{"compound": "HgB2TiO6", "space_group": "R-3", "method": "MACE-MPA-0 (machine-learned potential)", "heat of formation [eV/atom]": -2.31}
{"compound": "α-quartz silica", "experimental value": "formation enthalpy = -910.94 kJ/mol, or -3.1471 eV/atom (alpha, 298 K)", "method": "BLYP", "heat of formation [eV/atom]": -2.88}
{"compound": "SmFe4Ge2", "space_group": "Pnnm", "method": "DFT-PBE", "heat of formation [eV/atom]": -0.30}
{"compound": "CuIn", "space_group": "R-3m", "method": "DFT-PBEsol", "heat of formation [eV/atom]": 0.16}
{"compound": "Sn6SiC5", "space_group": "Cm", "method": "DFT-r2SCAN", "heat of formation [eV/atom]": 0.92}
{"compound": "CuS", "space_group": "Fm-3m", "experimental value": "CuS (hexagonal, P63/mmc): formation enthalpy = -52.3 kJ/mol (298 K)", "method": "DFT-PBEsol", "heat of formation [eV/atom]": -0.16}
{"compound": "BiSbS3", "space_group": "C2/m", "method": "DFT (LDA)", "heat of formation [eV/atom]": -0.42}
{"compound": "Ge8SSe4Te3", "space_group": "Pm", "method": "rev-vdW-DF2", "heat of formation [eV/atom]": -0.18}
{"compound": "AuAlBr4", "space_group": "R-3m", "method": "PET-MAD-S 1.6 (machine-learned potential)", "remark": "doubtful: it includes the strain energy of another functional's geometry", "heat of formation [eV/atom]": -0.50}
{"compound": "Pb4C3Ge", "space_group": "R3m", "method": "PET-OMat-S (machine-learned potential)", "remark": "doubtful: it includes the strain energy of another functional's geometry", "heat of formation [eV/atom]": 1.22}
{"compound": "Hf3TiN2", "space_group": "Cc", "method": "r2SCAN+D3(BJ)-ATM", "remark": "doubtful: it includes the strain energy of another functional's geometry", "heat of formation [eV/atom]": -1.38}
{"compound": "CoNi2Cu", "space_group": "Cmmm", "method": "MACE-MPA-0 (machine-learned potential)", "heat of formation [eV/atom]": 0.05}
{"compound": "MoWB2", "space_group": "I41md", "method": "DFT-PBE", "heat of formation [eV/atom]": -0.45}
{"compound": "CrGaS2Cl2", "space_group": "Pmm2", "method": "rev-vdW-DF2", "heat of formation [eV/atom]": -0.94}
{"compound": "In3PSb2", "space_group": "P3m1", "method": "PET-MAD-S 1.6 (machine-learned potential)", "heat of formation [eV/atom]": -0.23}
{"compound": "OsFe3B4", "space_group": "Pm", "method": "DFT-PBE", "heat of formation [eV/atom]": -0.26}
{"compound": "InAlO3", "space_group": "R3m", "method": "DFT-PBE", "remark": "doubtful: it includes the strain energy of another functional's geometry", "heat of formation [eV/atom]": -1.98}
{"compound": "CuCd4As3", "space_group": "P-6m2", "method": "DFT-PBEsol", "heat of formation [eV/atom]": 0.14}
{"compound": "HfSi5C4Ge2", "space_group": "P3m1", "method": "DFT-PBEsol", "heat of formation [eV/atom]": 0.15}
{"compound": "ScGe2SbTe5", "space_group": "P3m1", "method": "DFT-PBE", "remark": "doubtful: it includes the strain energy of another functional's geometry", "heat of formation [eV/atom]": -0.40}
{"compound": "tin monophosphide", "space_group": "I4mm", "method": "DFT-PBE", "heat of formation [eV/atom]": -0.03}
{"compound": "Zn3PAs", "space_group": "P-6m2", "method": "DFT-PBEsol", "heat of formation [eV/atom]": -0.08}
{"compound": "InAg7O4", "space_group": "R-3m", "method": "MACE-MPA-0 (machine-learned potential)", "remark": "doubtful: it relaxed to a cell whose proportions differ from the given one's by over 8%", "heat of formation [eV/atom]": -0.23}
{"compound": "PtCoO2", "space_group": "R-3m", "method": "DFT-PBEsol", "heat of formation [eV/atom]": -0.94}
{"compound": "In3Ag5O4", "space_group": "P2", "method": "vdW-DF-cx", "remark": "doubtful: it includes the strain energy of another functional's geometry", "heat of formation [eV/atom]": -0.30}
{"compound": "SnSi2", "space_group": "I-4m2", "method": "DFT-PBE", "heat of formation [eV/atom]": 0.15}
{"compound": "Hf3SnC2", "space_group": "P-3m1", "method": "PET-OMat-S (machine-learned potential)", "heat of formation [eV/atom]": 0.12}
{"compound": "WVS2Te2", "space_group": "P3m1", "method": "DFT-PBE", "remark": "doubtful: it includes the strain energy of another functional's geometry", "heat of formation [eV/atom]": -0.47}
{"compound": "Ta2RuNiSi2", "space_group": "R-3m", "method": "DFT-PBEsol", "heat of formation [eV/atom]": -0.13}
{"compound": "InMnF3", "space_group": "R3m", "method": "DFT-PBEsol", "heat of formation [eV/atom]": -1.92}
{"compound": "InGaS2", "space_group": "R3m", "method": "PET-OMat-S+D3(BJ) (machine-learned potential)", "heat of formation [eV/atom]": -0.63}
{"compound": "GaB5N3P3", "space_group": "P-6m2", "method": "PET-OMat-S (machine-learned potential)", "remark": "doubtful: it includes the strain energy of another functional's geometry", "heat of formation [eV/atom]": 0.17}